{"formula": "orthorhombic TlRbGeCl₅Br", "sg": "Imm2", "xc": "DFT (PBEsol)", "calculated minimum vertical band gap [eV]": 1.467}
{"formula": "tetragonal HgPb₄S₃Se₂", "sg": "I4mm", "xc": "DFT-LDA", "average volume per atom [A^3/atom]": 24.6}